Simulation summary

At the r2SCAN level, a neutral vacant C site (Va$_\text{C}$) (next to 6 Ta) in Ta$_5$W$_2$VC$_8$ (tantalum tungsten vanadium carbide) [Cm] (48-site supercell) shows a density of states within about 0.4 eV of the Fermi energy of 0.355 states/eV per atom. According to r2SCAN+rVV10, SnSi3 [P3m1] has a density of states within about 0.4 eV of the Fermi energy of 0.101 states/eV per atom. At the r2SCAN level, F incorporated on the O sublattice (F$_\text{O}$) (6-fold site) in La$_2$CuO$_4$ (lanthanum copper oxide) [Cmce] (1 out of 16) shows a density of states within about 0.4 eV of the Fermi energy of 0.115 states/eV per atom. According to HSE12s, neutral C at an interstitial site (C$_\text{i}$) in intermetallic ScMo$_2$Al$_4$ [I4/mmm] (28-site supercell) has a density of states within about 0.4 eV of the Fermi energy of 0.325 states/eV per atom. According to HSE06, Sn incorporated on the As sublattice (Sn$_\text{As}$) (site 1 of 2) in LaSrAs$_2$O$_8$ [I$\bar{4}$] (1 out of 4) has a density of states within about 0.4 eV of the Fermi energy of 0.545 states/eV per atom. According to SOGGA, intermetallic Zr$_6$FeNi [Fmmm] has a density of states within about 0.4 eV of the Fermi energy of 1.068 states/eV per atom, a spin polarization near the Fermi level of -2.78 % and a largest local magnetic moment (spin contribution) of 0.507 μB. According to rVV10, a neutral vacant vanadium site (Va$_\text{V}$) (7-fold site) in V$_2$Se$_3$ (vanadium selenide) [C2/m] (30-site supercell) has a density of states within about 0.4 eV of the Fermi energy of 0.643 states/eV per atom, a spin polarization near the Fermi level of -0.41 %, a M$_{tot}$ per cell of 0.252 μB and a largest local magnetic moment (spin contribution) of 0.455 μB. According to optB88-vdW, TaWN$_2$ (tantalum tungsten nitride) [Cmc2$_1$] has a density of states within about 0.4 eV of the Fermi energy of 0.404 states/eV per atom. According to r2SCAN, Au incorporated on the Ni sublattice (Au$_\text{Ni}$) (3-fold site) in Ti$_4$NbNi$_3$Ge$_4$ (titanium niobium nickel germanide) [Pm] (1 out of 6) has a density of states within about 0.4 eV of the Fermi energy of 0.652 states/eV per atom. According to HSE06, O substituting for N (site 1 of 5) in Ga3Al3N5Sb [P3m1] (20% O) has a density of states within about 0.4 eV of the Fermi energy of 0.069 states/eV per atom. At the r2SCAN+D3(BJ)-ATM+SOC level, SnTi$_4$C$_2$Se [P$\bar{6}$m2] shows a density of states within about 0.4 eV of the Fermi energy of 0.419 states/eV per atom. According to BLYP, VW$_3$Co$_4$Ge$_4$ (vanadium tungsten cobalt germanide) [Pm] has a density of states within about 0.4 eV of the Fermi energy of 0.738 states/eV per atom. According to MGGAC, a neutral vacant Mn site (Va$_\text{Mn}$) in MgMnSi (magnesium manganese silicide) [P4/nmm] (24-site supercell) has a density of states within about 0.4 eV of the Fermi energy of 0.448 states/eV per atom, a spin polarization near the Fermi level of -11.84 %, a M$_{tot}$ per cell of 16.98 μB and a largest local magnetic moment (spin contribution) of 3.021 μB. According to r2SCAN+SOC, a neutral vacant Ag site (Va$_\text{Ag}$) (site 3 of 3) in intermetallic Pt$_2$Ag$_3$ [P2/m] (30-site supercell) has a density of states within about 0.4 eV of the Fermi energy of 0.505 states/eV per atom. At the r2SCAN+SOC level, La$_2$AgZn$_4$Ge$_3$ (lanthanum silver zinc germanide) [C222] shows a density of states within about 0.4 eV of the Fermi energy of 0.260 states/eV per atom. According to r2SCAN, Pb substituting for Ga in CaYRhGa [Amm2] (14.3% Pb) has a density of states within about 0.4 eV of the Fermi energy of 0.656 states/eV per atom. According to PBEsol, W substituting for Co in D019 MoCo3 [P63/mmc] (1 in 18) has a density of states within about 0.4 eV of the Fermi energy of 1.038 states/eV per atom, a M$_{tot}$ per cell of 0.000 μB and a largest local magnetic moment (spin contribution) of 0.000 μB. According to HSE06, intermetallic Zn$_2$Pt$_{19}$Ag$_{15}$ [P1] (near configuration) has a density of states within about 0.4 eV of the Fermi energy of 0.503 states/eV per atom. At the optB86b-vdW level, Cd incorporated on the Mg sublattice (Cd$_\text{Mg}$) in intermetallic MgPt$_3$ [Cmmm] (1 out of 8) shows a density of states within about 0.4 eV of the Fermi energy of 0.677 states/eV per atom. At the PBEsol level, intermetallic VCo$_5$ [C2/m] (remark: doubtful) shows a density of states within about 0.4 eV of the Fermi energy of 1.285 states/eV per atom, a spin polarization near the Fermi level of -34.80 % and a largest local magnetic moment (spin contribution) of 1.235 μB. At the r2SCAN level, intermetallic CoNiAl$_5$ [Cm] shows a density of states within about 0.4 eV of the Fermi energy of 0.399 states/eV per atom, a spin polarization near the Fermi level of -13.10 % and a largest local magnetic moment (spin contribution) of 0.920 μB. At the r2SCAN level, a neutral vacant Ga site (Va$_\text{Ga}$) in intermetallic BaZn$_3$Ga [I4mm] (25-site supercell) shows a density of states within about 0.4 eV of the Fermi energy of 0.460 states/eV per atom. According to PBEsol, a neutral vacant Mo site (Va$_\text{Mo}$) (next to 5 Mo and 3 V) in intermetallic VMo$_6$ [R$\bar{3}$m] (28-site supercell) has a density of states within about 0.4 eV of the Fermi energy of 0.686 states/eV per atom. According to PBEsol, Ga$_3$In$_2$AlAs$_2$Sb$_4$ [C222] has a density of states within about 0.4 eV of the Fermi energy of 0.392 states/eV per atom. According to HSE06, a neutral vacant Ti site (Va$_\text{Ti}$) (13-fold site) in intermetallic Ti$_6$CoGa$_2$ [P$\bar{6}$2m] (27-site supercell) has a density of states within about 0.4 eV of the Fermi energy of 0.651 states/eV per atom. At the r2SCAN level, Ga substituting for Ge (site 1 of 2) in SrLaRu2Ge2 [P4mm] (1 in 8) shows a density of states within about 0.4 eV of the Fermi energy of 0.591 states/eV per atom. At the MS-B86bl level, Ti2Si3 [Fmmm] shows a density of states within about 0.4 eV of the Fermi energy of 0.337 states/eV per atom. At the PBEsol level, Au incorporated on the Ir sublattice (Au$_\text{Ir}$) in intermetallic Zr$_5$Ir$_3$ [P6$_3$/mcm] (x_Au = 8.33%) shows a density of states within about 0.4 eV of the Fermi energy of 0.876 states/eV per atom. At the PBEsol level, a neutral vacant Mg site (Va$_\text{Mg}$) (9-fold site) in Mg$_4$Ga$_2$N (magnesium gallium nitride) [I4$_1$/amd] (28-site supercell) shows a density of states within about 0.4 eV of the Fermi energy of 0.261 states/eV per atom. At the HSEsol level, a neutral vacant Si site (Va$_\text{Si}$) in SrAl$_3$Si (strontium aluminum silicide) [I4mm] (45-site supercell) shows a density of states within about 0.4 eV of the Fermi energy of 0.293 states/eV per atom. According to LDA (VWN), In substituting for Ag in AuAg2Sn [P4/mmm] (1 in 16) has a density of states within about 0.4 eV of the Fermi energy of 0.323 states/eV per atom. At the PBEsol level, intermetallic Ca$_2$YCu$_9$ [C2/m] shows a density of states within about 0.4 eV of the Fermi energy of 0.507 states/eV per atom.